First-principles data

| Formula | System | Method | Result |
|---|---|---|---|
| intermediate in the aqueous cleavage of the Zr-N bond of Zr(OH)3-NH2 (a cluster model of the oxidised surface of a nitride of Zr) by HF | 3 further explicit waters, etchant at 1 mol/L, a path on which the metal first binds the new group; at this point: with the bond whole and a new group other than water on the metal | ωB97M-V/SMD//B3LYP-D4 | WBI of the Zr–N bond to the leaving group 0.31; IAO atomic charge at the Zr centre 1.74 e; charge of the departing N atom in the intrinsic atomic orbital basis -0.81 e; Zr-F Wiberg bond order (new bond) 0.60 |
| first transition state in the aqueous cleavage of the Zr-N bond of Zr(OH)3-NH2 (a cluster model of the oxidised surface of a nitride of Zr) by HF2⁻ | 3 further explicit waters, etchant at 1 mol/L, a path on which the metal first binds the new group; at this point: Zr-F forms | ωB97M-V/SMD//B3LYP-D4 | WBI of the Zr–N bond to the leaving group 0.32; IAO atomic charge at the Zr centre 1.73 e; charge of the departing N atom in the intrinsic atomic orbital basis -0.81 e; Zr-F WBO (bond being formed) 0.08 |
| intermediate in the aqueous cleavage of the Zr-N bond of Zr(OH)3-NHZr(OH)3 (a cluster model of the oxidised surface of a nitride of Zr) by F⁻ | 3 further explicit waters, etchant at 1 mol/L, a path on which the metal first binds the new group; at this point: with the bond whole and a new group other than water on the metal | ωB97M-V/SMD//B3LYP-D4 | WBI of the Zr–N bond to the leaving group 0.46; IAO atomic charge at the Zr centre 1.74 e; charge of the departing N atom in the intrinsic atomic orbital basis -1.00 e; Zr-F Wiberg bond order (new bond) 0.59 |
| second intermediate in the aqueous cleavage of the Zr-N bond of ZrF3-NHZr(OH)3 (a cluster model of the oxidised surface of a nitride of Zr) by HF2⁻ | 3 further explicit waters, etchant at 1 mol/L, a path on which the metal first binds the new group; at this point: with the bond whole and a new group other than water on the metal | ωB97M-V/SMD//B3LYP-D4 | WBI of the Zr–N bond to the leaving group 0.45; IAO atomic charge at the Zr centre 1.87 e; charge of the departing N atom in the intrinsic atomic orbital basis -1.00 e |
| first transition state in the aqueous cleavage of the Zr-N bond of ZrF3-NHZr(OH)3 (a cluster model of the oxidised surface of a nitride of Zr) by HF | 3 further explicit waters, etchant at 1 mol/L, a path on which the metal first binds the new group; at this point: Zr-F forms | ωB97M-V/SMD//B3LYP-D4 | WBI of the Zr–N bond to the leaving group 0.49; IAO atomic charge at the Zr centre 1.89 e; charge of the departing N atom in the intrinsic atomic orbital basis -0.98 e; Zr-F WBO (bond being formed) 0.08 |
| second transition state in the aqueous cleavage of the Zr-N bond of ZrF3-NHZr(OH)3 (a cluster model of the oxidised surface of a nitride of Zr) by HF | 3 further explicit waters, etchant at 1 mol/L, a path on which the metal first binds the new group; at this point: Zr-N breaks | ωB97M-V/SMD//B3LYP-D4 | WBI of the Zr–N bond to the leaving group 0.05; IAO atomic charge at the Zr centre 1.94 e; charge of the departing N atom in the intrinsic atomic orbital basis -0.95 e |
| the intermediate in the aqueous cleavage of the Zr-N bond of Zr(OH)3-NHZr(OH)3 (a cluster model of the oxidised surface of a nitride of Zr) by H3PO4 | 3 further explicit waters, etchant at 1 mol/L, a path on which the metal first binds the new group; at this point: with the bond whole and a new group other than water on the metal | ωB97M-V/SMD//B3LYP-D4 | WBI of the Zr–N bond to the leaving group 0.47; IAO atomic charge at the Zr centre 1.71 e; charge of the departing N atom in the intrinsic atomic orbital basis -0.96 e |
| second transition state in the aqueous cleavage of the Zr-N bond of ZrF3-NHZr(OH)3 (a cluster model of the oxidised surface of a nitride of Zr) by HCl | 3 further explicit waters, etchant at 1 mol/L, its parts already together, a path on which the metal first binds the new group; at this point: Zr-N breaks | ωB97M-V/SMD//B3LYP-D4 | WBI of the Zr–N bond to the leaving group 0.05; IAO atomic charge at the Zr centre 1.82 e; charge of the departing N atom in the intrinsic atomic orbital basis -0.95 e |
| the first transition state in the aqueous cleavage of the Zr-N bond of Zr(OH)3-NH2 (a cluster model of the oxidised surface of a nitride of Zr) by HCl | 3 further explicit waters, etchant at 1 mol/L, its parts already together, a path on which the metal first binds the new group; at this point: Zr-Cl forms | ωB97M-V/SMD//B3LYP-D4 | WBI of the Zr–N bond to the leaving group 0.39; IAO atomic charge at the Zr centre 1.72 e; charge of the departing N atom in the intrinsic atomic orbital basis -0.78 e; Zr-Cl WBO (bond being formed) 0.13 |
| first transition state in the aqueous cleavage of the Zr-N bond of Zr(OH)3-NHZr(OH)3 (a cluster model of the oxidised surface of a nitride of Zr) by H3PO4 | 3 further explicit waters, etchant at 1 mol/L, a path on which the metal first binds the new group; at this point: Zr-O forms | ωB97M-V/SMD//B3LYP-D4 | WBI of the Zr–N bond to the leaving group 0.54; IAO atomic charge at the Zr centre 1.80 e; charge of the departing N atom in the intrinsic atomic orbital basis -0.99 e; Zr-O WBO (bond being formed) 0.05 |
| first transition state in the aqueous cleavage of the Zr-N bond of ZrF3-NHZr(OH)3 (a cluster model of the oxidised surface of a nitride of Zr) by H2O2 (keeping its O-O bond) | 3 further explicit waters, etchant at 1 mol/L, a path on which the metal first binds the new group; at this point: Zr-O forms | ωB97M-V/SMD//B3LYP-D4 | WBI of the Zr–N bond to the leaving group 0.43; IAO atomic charge at the Zr centre 1.89 e; charge of the departing N atom in the intrinsic atomic orbital basis -0.98 e; Zr-O WBO (bond being formed) 0.05 |
| transition state in the aqueous cleavage of the Zr-N bond of Zr(OH)3-NH2 (a cluster model of the oxidised surface of a nitride of Zr) by acid hydrolysis with H3O⁺ | 3 further explicit waters, etchant at 1 mol/L, hydrolysis; at this point: Zr-N breaks | ωB97M-V/SMD//B3LYP-D4 | WBI of the Zr–N bond to the leaving group 0.08; IAO atomic charge at the Zr centre 1.77 e; charge of the departing N atom in the intrinsic atomic orbital basis -0.84 e |